First-principles data

Crystal; Space group; Method; Volume [Å³ per atom]
InAlO3; P63/mmc; LAK; 11.1